PdS6Br2 (P-1) / r²SCAN+rVV10 / electron effective mass: 1.40 m_e
Br6CuNp (C2, No. 5) / r²SCAN+rVV10 / electron effective mass: 9.20 m_e
AgCl6CrK (C2, No. 5) / r²SCAN+U+rVV10 / electron effective mass: 17.00 m_e
AgAsO6Pd (P-31c, No. 163) / r2SCAN / electron effective mass: 1.90 m_e
F6KMoTl2 (Fm-3m, No. 225) / r²SCAN+U / electron effective mass: 0.53 m_e
K5AgI4 (I4/mmm) / r²SCAN+rVV10 / electron effective mass: 0.60 m_e
SrGa2S4 (Fddd) / r2SCAN / electron effective mass: 0.73 m_e
Bi6NpO12 (R-3, No. 148) / r2SCAN / electron effective mass: 5.70 m_e
BaBiAlO4 (P21/m) / r2SCAN / electron effective mass: 0.91 m_e
NNb3O7Sr (Cm, No. 8) / r2SCAN / electron effective mass: 2.00 m_e
AgBaPrSSe2 (Cmcm, No. 63) / r²SCAN+rVV10 / electron effective mass: 0.61 m_e
CdNaPS4 (I-4, No. 82) / r²SCAN+rVV10 / electron effective mass: 0.93 m_e
K2Li2TiS4 (P42/mcm) / r2SCAN / electron effective mass: 2.50 m_e
Cs2GdLaO4 (P-3m1, No. 164) / r2SCAN / electron effective mass: 0.58 m_e
Ac2CuS6U (C2/m, No. 12) / r2SCAN / electron effective mass: 5.10 m_e
C13H15ClN2O6 (P21, No. 4) / r²SCAN+rVV10 / electron effective mass: 4.40 m_e
O6PbRb2U (Fm-3m, No. 225) / r2SCAN / electron effective mass: 3.70 m_e
AsLi2NaSe4 (I-42m, No. 121) / r²SCAN+rVV10 / electron effective mass: 0.51 m_e
VSb2Se4 (C2/m) / r²SCAN+rVV10 / electron effective mass: 0.43 m_e
KCaBe2(BO3)2F (P-31c) / r2SCAN / electron effective mass: 0.59 m_e
AgInP2Se6 (P-31c) / r²SCAN+rVV10 / electron effective mass: 0.22 m_e
BiCrFO4 (C2/m, No. 12) / r2SCAN / electron effective mass: 2.60 m_e
Cl5CuKV (C2/c, No. 15) / r²SCAN+U / electron effective mass: 5.10 m_e
BeCl4GaTl (P21/m, No. 11) / r²SCAN+rVV10 / electron effective mass: 0.62 m_e
CeCs4F7 (C2/m, No. 12) / r²SCAN+U / electron effective mass: 10.00 m_e
langasite-type Al3Ca3O14Si2Ta / r2SCAN / electron effective mass: 3.20 m_e
C16H13FN2O6 (P21, No. 4) / r²SCAN+rVV10 / electron effective mass: 19.00 m_e
Ag2Cr3S8Ta (R-3m, No. 166) / r2SCAN / electron effective mass: 0.43 m_e
F7Na3Th (Cm, No. 8) / r2SCAN / electron effective mass: 0.77 m_e
Fe2V4O13 (P21/c) / r²SCAN+U / electron effective mass: 9.20 m_e
Cu2CdGeSe2S2 (C2) / r2SCAN / electron effective mass: 0.11 m_e
AsLiMoO6 (Pna21, No. 33) / r2SCAN / electron effective mass: 6.40 m_e